[PBEsol] rocksalt barium monosulfide, +0.75% biaxial strain in the (111) plane: conduction-band effective mass = 0.42 m_e
[PBEsol] copper, -1.5% biaxial strain in the (001) plane: near-Fermi-level density of states (DOS, window half-width ≈ 0.2 eV) = 0.296 states/eV per atom, mean Fermi velocity ⟨v_F⟩ = 10.90 10⁵ m/s, polarization-averaged intraband plasma energy = 9.152 eV, bare in-plane plasma frequency ω_p,ab = 9.141 eV, unscreened plasma frequency along c = 9.173 eV, ρ × λ (directional average) = 6.442 10⁻¹⁶ Ω m² [expt.: unstrained Cu (Fm-3m): plasma energy 9.3 eV (optical constants), plasma energy 9 eV (approximate, Drude plasma energy)]